Computed values

[HSE06 on r2SCAN+rVV10 geometries] SrTiO3 perovskite containing 1 strontium vacancy and 1 oxygen vacancy per 8 formula units, most favorable arrangement found, no external stress (remark: not checked against measurements): energy relative to 0.875 perovskite SrTiO3 + 0.125 rutile TiO2 = 281.3 meV per formula unit